First-principles data

compound & case & method & remark & result \\
\hline
Pd4/Ru(0001) & lowest form found, unreacted with the surface & RPBE & the same calculation in r2SCAN+rVV10 missed its lab check; a larger cell may hold a lower, longer shape; this method wrongly makes the bulk metal magnetic & energy per atom above the bulk-metal reference -0.13 eV \\
a 4-atom Ru cluster on bare TiN(111), ending in Ti & lowest form found, unreacted with the surface & r2SCAN+rVV10 & this method missed its lab check; a larger cell may hold a lower, longer shape; the slab's magnetism may be an artefact & energy per atom above the bulk-metal reference 0.28 eV; per-atom atomisation energy of the adsorbed cluster into gas-phase atoms, leaving the clean slab 6.39 eV; binding energy relative to separate adsorbed clusters of 2 and 2 atoms (positive if bound) 0.21 eV \\
a 3-atom Ru cluster on hydroxylated α-Al2O3(0001), with 15.3 bridging OH per nm² & lowest form found, unreacted with the surface & r2SCAN+rVV10 & this method missed its lab check & energy per atom above the bulk-metal reference 3.84 eV; per-atom atomisation energy of the adsorbed cluster into gas-phase atoms, leaving the clean slab 2.83 eV \\
a 6-atom Pt cluster on a free monolayer of MoS2, with one top S in 16 missing & lowest form found, unreacted with the surface & rev-vdW-DF2 & the same calculation in r2SCAN+rVV10 missed its lab check & energy per atom above the bulk-metal reference 1.33 eV \\
a 6-atom Pd cluster on Mo(110) & lowest form found, unreacted with the surface & r2SCAN+rVV10 & this method missed its lab check; this method wrongly makes the bulk metal magnetic & energy per atom above the bulk-metal reference -0.53 eV \\
3-atom Pt cluster on the clean buckled-dimer Si(100)-p(2×2) surface & lowest form found, including any reaction with the surface & rev-vdW-DF2 & the same calculation in r2SCAN+rVV10 missed its lab check; it reacts with the surface, and a lower structure may well be missing & energy per atom above the bulk-metal reference -0.43 eV \\
clean m-ZrO$_2$(-111) surface with an adsorbed Ru_3 cluster & lowest form found, unreacted with the surface & rev-vdW-DF2 & the same calculation in r2SCAN+rVV10 missed its lab check; the flat form isn't level & energy per atom above the bulk-metal reference 2.97 eV; per-atom atomisation energy of the adsorbed cluster into gas-phase atoms, leaving the clean slab 4.19 eV \\
adsorbed rhenium cluster of 6 atoms on single-layer WSe$_2$ & lowest form found, unreacted with the surface & rev-vdW-DF2 & the same calculation in r2SCAN+rVV10 missed its lab check & energy per atom above the bulk-metal reference 3.27 eV; per-atom atomisation energy of the adsorbed cluster into gas-phase atoms, leaving the clean slab 4.82 eV \\